First-principles data

| Crystal | Space group | Case | Method | Remark | Result |
|---|---|---|---|---|---|
| cubic zirconia | Fm3̄m | - | PET-OMAD-S (machine-learned potential) | - | lowest zone-center optical phonon frequency (negative if imaginary) 241.7 cm-1 |
| WZrS4 | P-3m1 | - | GFN1-xTB (tight binding) | doubtful: it relaxed to a cell whose proportions differ from the given one's by over 8% | calculated band gap Eg 0.0 eV |
| SrAl2TiO6 | P4/mmm | on the lattice of SrAl2HfO6 | r2SCAN | - | calculated band gap Eg 0.6 eV |
| cubic Ca₃AsSb | Pm3̄m | uniaxial strain ε = -2.4% along [110] | PBE+D3(BJ) | - | atomic volume 31 Å^3/atom |
| trigonal Cd₄Mg₂S₃Se₃ | P3m1 | - | revTPSS | - | hole effective mass (harmonic mean over directions) 0.446 m0 |
| orthorhombic copper germanide | - | sheared by +3.6% between the [001] and [100] axes | PBE | - | density of states N(E) averaged over approximately EF ± 0.2 eV 0.281 states/eV per atom; strain energy 2.583 meV atom⁻¹; shearing stress (τ) 1.678 GPa |
| rhombohedral Ga₄AlSb₅ | R3m | - | PET-MAD-S 1.6 (machine-learned potential) | - | atomic volume 29 Å^3/atom |
| tetragonal SrFeNO₂ | P4/mmm | ε_biax = +1% in the (001) plane | PBE | - | unit cell dimension a 4.037 Å; cell length c 3.575 Å; crystallographic density Dx 5.401 g/cm^3; mean nearest-neighbour distance 2.062 Å; minimum distance from N to its nearest neighbors 1.788 Å; maximum distance from N to its first-shell neighbors 1.788 Å |
| trigonal CoPtCu | P3m1 | ε_biax = -0.8% in the (0001) plane | PBEsol | - | calculated band gap Eg 0.0 eV |
| trigonal MgMnO₂ | P3m1 | - | SevenNet-0 (machine-learned potential) | - | bulk modulus K 92 GPa |
| orthorhombic Al₃SbAs₂ | Imm2 | - | LAK | doubtful: it includes the strain energy of another functional's geometry | formation energy from the elements -0.4 eV per atom |
| PtCuAl4 | P4/mmm | - | PBE | - | atomic volume 17 Å^3/atom |
| hexagonal NbPBr | P6̄m2 | +1.5% (0001) biaxial strain, out-of-plane dimension fixed | PBE+D3(BJ) | - | strain energy 2.804 meV atom⁻¹; average of the two in-plane principal stresses (tension taken as positive) 1.719 GPa |
| SnPtS₄ | - | isolated sheet, under an in-plane biaxial strain of +2% | rSCAN | - | calculated band gap Eg 1.5 eV |
| trigonal Ge₅Si | P3m1 | - | r2SCAN | - | atomic volume 22 Å^3/atom |
| BaSrNI | R3m | - | revTPSS | doubtful | hole effective mass (harmonic mean over directions) 6.512 m0 |
| arsenic telluride | - | isolated sheet, uniaxially strained by +0.75% along a shortest lattice vector | PBEsol | - | lowest zone-center optical phonon frequency (negative if imaginary) 37.32 cm-1 |
| NbCo5O8 | R-3m | - | PBE+U | - | formation energy from the elements -1.7 eV per atom |
| tetragonal Mg₂FeVO₆ | P4/mmm | - | PBE | - | density of states N(E) averaged over approximately EF ± 0.2 eV 0.270 states/eV per atom; spin polarization ratio near the Fermi energy -55.61 %; maximum atom-resolved spin moment 2.221 Bohr magnetons |
| orthorhombic Pb₂SnTiO₆ | Pmm2 | ε_biax = +1.6% in the (001) plane | PBE | - | strain energy 3.173 meV atom⁻¹; average of the two in-plane principal stresses (tension taken as positive) 1.680 GPa |
| Sr2CoAg | P4/mmm | - | r2SCAN | - | net spin moment 0.2 μB/atom |
| ScGe2InTe5 | P3m1 | - | rev-vdW-DF2 | - | atomic volume 29 Å^3/atom |
| tetragonal manganese selenide | I4̄m2 | ε_biax = +2% in the (110) plane | LDA | - | net spin moment 0.0 μB/atom |
| NbW3S8 | Pmm2 | +2.4% biaxial strain in the (010) plane | PBE+D3(BJ) | - | atomic volume 18 Å^3/atom |